Simulation summary

Crystal, Symmetry, System, Method, Remark, Unpaired electrons (charge +3), Unpaired electrons (charge +2), Unpaired electrons (charge +1), Unpaired electrons (charge 0), "Local moment on the Rh atom (charge +2, in its PAW sphere) [μB]", "Local moment on the Rh atom (charge +1, in its PAW sphere) [μB]"
ZnInGaO4, R3m, Rh on Zn's site, DFT-r2SCAN, the spin is unsure, 0.0, 1, 2, 1, 0.64, 1.42